First-principles data

Within r2SCAN, Y3Ni6Zn5 (Immm, orthorhombic) is found to have a net magnetic moment of 0.00 μB/atom.

Within r2SCAN+rVV10, the (001) surface of Sb3AsS6 (Pmc21) is found to have a surface energy of 0.23 J/m2.